DFT results

rSCAN predicts that In₄Bi (P3̄m1) (remark: doubtful: differences from other cells or methods may come from unequal k-meshes, smearings or other settings) has a DOS within ~0.4 eV of EF of 0.442 states/eV per atom.

PET-OMat-S (machine-learned potential) predicts that VWC₂ (Imm2) has a shear modulus (VRH average) of 204.9 GPa, an E_Hill of 509.4 GPa, a νH of 0.243, a polycrystalline longitudinal elastic wave velocity vl of 7.455 km s⁻¹, a polycrystalline shear wave velocity of 4.342 km s⁻¹ and a θD^el of 668.1 K.